Simulation summary

At the r2SCAN+U level, α-Cl8Na2Ti3 shows a formation enthalpy of -1.9 eV atom⁻¹.
At the r2SCAN meta-GGA level, Ir2SiZr [Pnma] shows a formation enthalpy of -1.0 eV atom⁻¹.